First-principles data

AM05 run on Mg4NPCl2 [I-4m2] finished: electron effective mass m* = 0.22 m_0
LDA run on zinc-blende germanium carbide, under biaxial strain of +3% in the (001) plane finished: electron effective mass m* = 0.34 m_0
r2SCAN run on anhydrite (CaSO4) [Cmcm], -2.4% biaxial strain in the (001) plane finished: electron effective mass m* = 0.53 m_0
mBJ run on hafnium titanate [No. 115], with the lattice vectors of HfZrO4 (remark: doubtful) finished: electron effective mass m* = 1.71 m_0
GFN1-xTB (tight binding) run on GeSi4C5 [No. 82], [110] axis strained by -3%, remaining dimensions unchanged finished: electron effective mass m* = 0.41 m_0
PBEsol run on orthorhombic lead chloride, under biaxial strain of +2.25% in the (010) plane (remark: doubtful) finished: electron effective mass m* = 0.60 m_0
PBE run on matlockite (PbFCl), under biaxial strain of +1.5% in the (001) plane finished: electron effective mass m* = 0.46 m_0
PBEsol run on magnesium orthotellurate [No. 148] finished: electron effective mass m* = 0.41 m_0
PBE+D3(BJ) run on Ga8Te3Se3S2 [No. 6] finished: electron effective mass m* = 0.12 m_0
LDA run on MoSSe [P-6m2], +6.75% shear strain between [11-20] and [1-100] (remark: doubtful) finished: electron effective mass m* = 0.64 m_0
PBEsol run on titanium orthosilicate [No. 164], with the lattice vectors of GeSiO4 finished: electron effective mass m* = 1.11 m_0
r2SCAN run on B3N2P [Imm2] finished: electron effective mass m* = 0.33 m_0
r2SCAN run on Cd3ZnTe2Se2 [No. 38] finished: electron effective mass m* = 0.10 m_0
GLLB-SC run on cubic lead zirconate [No. 221] finished: electron effective mass m* = 0.34 m_0
PBE run on magnesium carbonate [No. 62] finished: electron effective mass m* = 1.91 m_0
LDA run on TiSi3O8 [No. 65], under biaxial strain of -2.4% in the (100) plane finished: electron effective mass m* = 1.58 m_0
PBEsol run on Ge2SiN4 [No. 6], under biaxial strain of +3% in the (001) plane finished: electron effective mass m* = 0.31 m_0
GFN1-xTB (tight binding) run on 3C-silicon carbide [No. 216], under biaxial strain of +1.5% in the (001) plane, other dimensions fixed finished: electron effective mass m* = 0.44 m_0 [lab value: unstrained SiC (3C, F-43m): electron mass 0.32 m_e (conductivity)]
WC run on cubic K2Sn2O3, under biaxial strain of -0.8% in the (111) plane (remark: doubtful) finished: electron effective mass m* = 0.69 m_0
PBE run on SiCO4 [No. 5] finished: electron effective mass m* = 3.32 m_0
PBEsol run on In6Se5S, isolated sheet, uniaxial strain of -1% parallel to the shortest primitive vector finished: electron effective mass m* = 0.19 m_0
PW91 run on GaAl3N4 [P3m1], +3% biaxial strain in the (0001) plane finished: electron effective mass m* = 0.24 m_0
LDA run on GeSiN2O [No. 8], [100] axis strained by -1.5%, remaining dimensions unchanged finished: electron effective mass m* = 0.60 m_0
r2SCAN run on Rb2CsScF6 [No. 87], under biaxial strain of +2.4% in the (110) plane finished: electron effective mass m* = 0.52 m_0